Simulation summary

| Compound | Method | Remark | Result |
|---|---|---|---|
| fluorine substituting for oxygen in amorphous indium gallium zinc oxide (In:Ga:Zn = 1:3:6) | r2SCAN | a learned potential made the glass; not checked against measurements; some of its traps are shallow in r2SCAN, and may ionise in a larger cell | std. dev. of the charge-state transition level ε(+1/-1) over sites 0.16 eV |
| nitrogen incorporated in place of oxygen in the amorphous Ga2O3 network | HSE06 | a learned potential made the glass; not checked against measurements, and a related check on crystals missed | std. dev. of the charge-state transition level ε(+1/-1) over sites 0.25 eV; width (standard deviation) of the distribution over sites of VBM-referenced (+1/-1) transition levels 0.28 eV |